Calculated properties

Calculations on orthorhombic Ca4N2S in Cmcm (temperature: 300 K) with DFT-r2SCAN yield a median phonon mean free path for heat conduction of 14 nm, a v_median of heat-carrying phonons of 3.3 km/s and a median τ of heat-carrying phonons of 4.1 ps.

With r²SCAN+rVV10, we obtain for ZnInGaTe4 in I-4 (at 600 K) a median phonon mean free path for heat conduction of 35 nm, a v_median of heat-carrying phonons of 1.6 km/s and a median τ of heat-carrying phonons of 20 ps.

Calculations on trigonal zinc manganese fluoride (ZnMnF6) in P-31c (temperature: 300 K) with r²SCAN+U yield a median phonon mean free path for heat conduction of 23 nm, a v_median of heat-carrying phonons of 2.6 km/s and a median τ of heat-carrying phonons of 7.8 ps.

Calculations on monoclinic CuRuTeO6 in C2/c (temperature: 600 K) with DFT-r2SCAN yield a median phonon mean free path for heat conduction of 9.2 nm, a v_median of heat-carrying phonons of 3.1 km/s and a median τ of heat-carrying phonons of 2.6 ps.

Calculations on CuCoAlSe4 in P4122 (at 600 K) with DFT-r2SCAN yield a median phonon mean free path for heat conduction of 39 nm, a v_median of heat-carrying phonons of 2.3 km/s and a median τ of heat-carrying phonons of 16 ps.

Calculations on rhombohedral calcium magnesium manganese oxide (Ca3MgMnO6) in R-3c (temperature: 600 K) with r²SCAN+U yield a median phonon mean free path for heat conduction of 11 nm, a v_median of heat-carrying phonons of 4.2 km/s and a median τ of heat-carrying phonons of 2.0 ps.

With DFT-r2SCAN, we obtain for cubic NaBa4Sb3O12 in Im-3m (temperature: 600 K) a median phonon mean free path for heat conduction of 11 nm, a v_median of heat-carrying phonons of 2.8 km/s and a median τ of heat-carrying phonons of 3.3 ps.

Calculations on Ca3Si2O7 in P21/c (at 600 K) with DFT-r2SCAN yield a median phonon mean free path for heat conduction of 3.5 nm, a v_median of heat-carrying phonons of 3.4 km/s and a median τ of heat-carrying phonons of 1.0 ps.

Calculations on LiAsF6 in R-3 (at 300 K) with DFT-r2SCAN yield a median phonon mean free path for heat conduction of 8.6 nm, a v_median of heat-carrying phonons of 2.0 km/s and a median τ of heat-carrying phonons of 4.3 ps.

With DFT-r2SCAN, we obtain for monoclinic barium hafnium oxide (Ba2Hf3O8) in C2/m (temperature: 600 K) a median phonon mean free path for heat conduction of 26 nm, a v_median of heat-carrying phonons of 2.3 km/s and a median τ of heat-carrying phonons of 9.2 ps.

With DFT-r2SCAN, we obtain for trigonal potassium palladium fluoride (K2PdF6) in P-3m1 (temperature: 300 K) a median phonon mean free path for heat conduction of 5.7 nm, a v_median of heat-carrying phonons of 2.0 km/s and a median τ of heat-carrying phonons of 2.6 ps.

Calculations on tetragonal ZrOS (temperature: 300 K) with DFT-r2SCAN yield a median phonon mean free path for heat conduction of 19 nm, a v_median of heat-carrying phonons of 3.7 km/s and a median τ of heat-carrying phonons of 5.5 ps.